CdSiN2 in I-42d was studied in HSE06, where its computed band gap E_g equals 3.01 eV.